Computed values

[PBEsol on r2SCAN geometries] a-HfO2 between two TiN(001) contacts, Al on N's site (2.6 Å into the amorphous HfO2 from the electrode's outer plane; nearest its centre are Al at 0.0 Å, O at 1.8 Å and O at 1.9 Å) in a stack (remark: atoms' shifts narrowly missed their lab check; one small model of the interface; the stack has a lower, rebuilt form; includes a wider rearrangement of the stack; atoms move off their sites): change in initial-state O 1s binding energy caused by the defect at one atom 1.8 Å from its centre = 0.98 eV, initial-state O 1s binding-energy shift caused by the defect (one atom 1.9 Å from the defect's centre, the 4th highest in value of 4 sorts there) = 0.51 eV, initial-state ΔBE(O 1s) due to the defect (single atom, 3rd highest ΔBE of 4 site types 1.9 Å from defect center) = 0.63 eV, defect-induced O 1s core-level binding energy shift (initial-state approximation, single atom at 1.9 Å from the defect centre, 2nd highest in value of 4 groups there) = 0.94 eV, initial-state O 1s BE shift due to the defect for the atom with the highest of 4 distinct values 1.9 Å from its center = 1.04 eV, change in initial-state Hf 4f binding energy caused by the defect at one atom 2.8 Å from its centre = 0.27 eV